Computed values

HfO2: polar orthorhombic HfO2 with 1 C and 1 La added, and 1 Hf and 2 O removed, in charge state +1, structure 57befd by DFT (r2SCAN) -> energy relative to the starting structure -0.83 eV
Si: silicon with 2 O and 1 Si added, structure df7f1d by PBEsol -> energy relative to the starting structure 0.38 eV